Simulation summary

Compound	Symmetry	Functional	Remark	net magnetization [Bohr magnetons per atom]
Li2WO4	I-42d	HSE06 hybrid DFT	-	0.00
HoAu	Pm-3m	r2SCAN meta-GGA	4f moments left out	0.00